formula	system	functional	remark	C_Q (e²qQ/h) of ¹⁷O [MHz]
InGaZnO4 in the amorphous state	O atom (bonded to 1 In, 1 Ga and 1 Zn at 1.80 to 2.13 Å), no defects, quench #7	r²SCAN with semicore states	such values missed their lab check; a learned potential made the glass	4.27